Formula & Case & Functional & Remark & Work function φ [eV] \\
\hline
CuO & sheet & PBE & - & 4.91 \\
ZrTe2 (zirconium telluride) & 2D slab & rSCAN & - & 4.97 \\
Cl1 Fe2 P1 & 2D slab & PBE & doubtful: the cells may differ in a second way, such as a distortion that only some of them made, so their differences needn't come from the stated change & 5.49 \\
MoReS4 (molybdenum rhenium sulfide) & 2D slab & LDA & - & 4.61 \\
WTe2 (tungsten telluride) & 2D slab, uniaxially strained in-plane by +1%, normal to a shortest lattice vector & WC & - & 4.43 \\
NbS2 (niobium sulfide) & 2D slab & PBE & - & 6.07 \\
S1 Te1 Ti1 & 2D slab & PBE & doubtful & 5.06 \\
Ge1 Se2 & 2D slab & PBE+SOC & - & 5.48 \\
As1 Fe2 I1 & 2D slab, uniaxially strained in-plane by -0.5%, normal to a shortest lattice vector & PBE & doubtful & 5.16 \\
Hf1 S2 Se2 Sn1 & 2D slab, uniaxial strain εxx = +0.5%, x ∥ shortest lattice vector & PBEsol & doubtful & 5.84 \\
Cl1 Mn1 P1 Zn1 & 2D slab & PBEsol & not the ground state; doubtful & 4.63 \\
Ta3MoSe8 (tantalum molybdenum selenide) & 2D slab & PBE & - & 4.72 \\
PdBr2 & sheet & PBEsol & - & 5.33 \\
ZrSnSe4 (zirconium tin selenide) & 2D slab & r2SCAN+SOC & - & 6.12 \\
C & 2D slab & r2SCAN & - & 4.27 \\
S1 Se1 Ti1 & 2D slab, +2.4% in-plane uniaxial strain perpendicular to the shortest lattice vector, other dimensions fixed & PBEsol & - & 5.50 \\
LaTe3 & sheet & r2SCAN & - & 5.73 \\
Nb1 S1 Se3 W1 & 2D slab, both in-plane lattice constants changed by +3.2% & PBE & - & 5.53 \\
TaMoSe4 (tantalum molybdenum selenide) & 2D slab & PBEsol & - & 5.46 \\
ZrMo2S6 (zirconium molybdenum sulfide) & 2D slab, in the ZrSn2S6 lattice & r2SCAN+rVV10 & - & 6.18 \\
HfTe2 (hafnium telluride) & 2D slab & PBE & - & 4.74 \\
MoReTe4 (molybdenum rhenium telluride) & 2D slab, uniaxial strain εxx = +2.4%, x ∥ shortest lattice vector & r2SCAN & - & 4.44 \\
MoReSe4 (molybdenum rhenium selenide) & 2D slab, εxx = +2.25%, other strain components zero, x ∥ shortest lattice vector & rev-vdW-DF2 & - & 4.43 \\
Pt1 S2 Se2 V1 & 2D slab & PW91 & - & 5.55 \\